Computed values

NaAgO (sodium silver oxide) [I4/mmm] by r2SCAN with spin–orbit coupling -> spin-splitting energy ΔE (VB) 0.00 meV, linear spin-splitting coefficient for holes 0.00 eV Å, spin splitting Δ_CB 0.00 meV, CB spin-splitting coefficient α 0.00 eV Å
Ba3CaNp2O9 (barium calcium neptunium oxide) [C2] by r2SCAN+U -> magnetic moment 0.00 μ_B/atom
CrTi2Te6 (chromium titanium telluride) [P-3m1] by r2SCAN+rVV10 -> Drude plasma frequency 2.74 eV, rms band velocity at the Fermi level 4.32 ×10⁵ m/s, ρ·λ 31.0 ×10⁻¹⁶ Ω m², min. plasma freq. 1.68 eV, ħω_p (max) 3.14 eV, ρλ along the most favorable axis 23.6 ×10⁻¹⁶ Ω m²
YZn3Si [I4mm] by r²SCAN -> ε″ (interband, 0.5 eV) 43, ε″ (interband, 0.75 eV) 38, ε″ (interband, 1 eV) 28, ε″ (interband, 1.25 eV) 18, ε″ (interband, 1.5 eV) 19, ε″ (interband, 2 eV) 26
Rh3PdGa2 intermetallic [Pmc21] by r²SCAN -> electronic density of states at the Fermi level N(E_F) 0.65 per eV per atom
Ba4ZnPu3O12 [P-1] by r²SCAN -> formation enthalpy -3.03 eV/atom
Cu3Zn3Te2O12 [I213] by r2SCAN+U -> copper 3d occupation number per atom 9.2, centroid of the occupied Cu 3d PDOS (E_VBM = 0) -3.29 eV, zinc 3d occupation number per atom 9.9, centroid of the occupied Zn 3d PDOS (E_VBM = 0) -4.52 eV, tellurium 5s occupation number per atom 0.7, centroid of the occupied Te 5s PDOS (E_VBM = 0) -10.13 eV
TiCl4·5H2O [C2/c] by r2SCAN+rVV10 -> V/N 11.8 Å³/atom
Ta2Rh2Pt intermetallic [C2/m] by r²SCAN -> ε″ (interband, 0.5 eV) 90, ε″ (interband, 0.75 eV) 68, ε″ (interband, 1 eV) 49, ε″ (interband, 1.25 eV) 34, ε″ (interband, 1.5 eV) 33, ε″ (interband, 2 eV) 28
C9H6N2OS2 [P-1] by r2SCAN+rVV10 -> main component V_zz of the EFG tensor at O -14.7 ×10²¹ V/m², EFG asymmetry parameter η at the O site 0.14, absolute value of the nuclear quadrupole coupling constant of oxygen 9.11 MHz, maximum oxygen nuclear quadrupole resonance (NQR) frequency 2.72 MHz
LaAg2Al2 intermetallic [I4/mmm] by r²SCAN -> formation enthalpy -0.37 eV/atom
Mg2MoRh5B2 (magnesium molybdenum rhodium boride) [P4/mbm] by r²SCAN -> distance between the nearest rhodium and boron atoms 2.14 Å, distance between the nearest molybdenum and rhodium atoms 2.64 Å, distance between the nearest magnesium and boron atoms 2.71 Å
Zn5Ga2Al4 intermetallic [C2/m] by r²SCAN -> ε″ (interband, 3 eV) 11, ε″ (interband, 5 eV) 2.1
Ag8SeF6 [R-3] by r²SCAN (remark: elastically unstable) -> elastic stiffness constant C15 -4.9 GPa
ZrTiCS [P63mc] by r²SCAN -> average Bader charge of Zr 1.79 e, average Bader charge of Ti 1.66 e, average Bader charge of C -2.11 e, average Bader charge of S -1.35 e
La2NiZrS5 (lanthanum nickel zirconium sulfide) [Cmc21] by r²SCAN -> electronic density of states at the Fermi level N(E_F) 0.057 per eV per atom